Computed values

Formula; Symmetry; Case; Theory; Remark; Result
HgGa4As4Se; R3m, rhombohedral; -; mBEEF; -; hole effective mass (harmonic mean over directions) 0.093 m0
CoAg6Al; P4/mmm, tetragonal; -; PBEsol; -; magnetic moment per atom 0.00 Bohr magnetons per atom
calcium subnitride; R-3m, rhombohedral; -; RPA@r2SCAN; -; ΔE_f -0.76 eV atom⁻¹
YOs3B2; P6/mmm, hexagonal; -; MACE-MPA-0 (machine-learned potential); -; ΔE_f -0.32 eV atom⁻¹
CaNi3SiGe3O12; R-3; -; r²SCAN; -; magnetic moment per atom 0.30 Bohr magnetons per atom
Fe2Pd3Au; P4/mmm, tetragonal; without spin polarization; LDA; doubtful: it includes the strain energy of another functional's geometry; energy relative to the ferromagnetically initialized state 561.9 meV per Fe atom
NiAgCu2In2; P3m1, trigonal; -; PET-OMat-S (machine-learned potential); without LO-TO splitting; highest-frequency Γ mode without LO–TO splitting 182 1/cm
SrMg4O5; C2/m, monoclinic; -; HSE06; -; theoretical VBM–CBM gap 5.02 eV
KNaAl2Ge2; P4mm, tetragonal; -; r²SCAN; -; cell volume per atom 23.8 A^3/atom
Sn2Pb3S2Se3; R3m; -; PET-OMat-S (machine-learned potential); without LO-TO splitting; highest-frequency Γ mode without LO–TO splitting 210 1/cm
CsAgZnSe2; Cmme, orthorhombic; -; HSE06; -; cell volume per atom 30.4 A^3/atom
Ti4C2TeSe; P-6m2, hexagonal; -; r²SCAN; -; "elastic modulus C44 121.2 GPa; Poisson's ratio (Voigt–Reuss–Hill average) 0.214; longitudinal sound velocity v_l (polycrystalline) 7.078 km/s; transverse wave speed c_T in a polycrystalline solid 4.270 km/s; elastic-constant Debye temperature T_D 579.7 K"